{"compound": "monoclinic AuAg4Sb", "space_group": "P2/m", "method": "HSE03", "computed band gap [eV]": 0.00}
{"compound": "orthorhombic NbTaAl", "space_group": "Imma", "system": "on the lattice of NbWAl", "method": "r2SCAN", "density of states within about 0.2 eV of the Fermi level [states/eV per atom]": 0.655}
{"compound": "tetragonal Au2HgGeTe4", "space_group": "I-42m", "system": "-1% uniaxial strain along [100]", "method": "PET-MAD-S 1.6 (machine-learned potential)", "lowest optical phonon at the zone centre (negative if imaginary) [cm⁻¹]": 12.00}
{"compound": "orthorhombic ZnAl2O4", "space_group": "Cmcm", "method": "PBEsol+D3", "remark": "doubtful: it includes the strain energy of another functional's geometry", "formation energy [eV per atom]": -2.70, "measured": "ZnAl2O4 (Fd-3m): formation enthalpy -2071 kJ/mol, or -3.0668 eV/atom (298 K)"}
{"compound": "cubic KRbHgTe", "space_group": "F-43m", "method": "WC", "lowest optical phonon at the zone centre (negative if imaginary) [cm⁻¹]": 35.76}
{"compound": "chalcopyrite BeSnAs2", "method": "LDA", "computed band gap [eV]": 0.57}
{"compound": "tetragonal AgY2AsTe2", "space_group": "I-4m2", "system": "on the lattice of AgIn2AsTe2", "method": "HSE06", "computed smallest direct gap [eV]": 1.917}
{"compound": "trigonal BaAlAs2O8", "space_group": "P-3m1", "method": "SCAN+rVV10", "computed band gap [eV]": 0.00}